Simulation summary

Task: estimate the r2SCAN result for Ti3MnO8 (Cm).
Answer: average distance from Ti to its 5 nearest neighbors 1.926 Å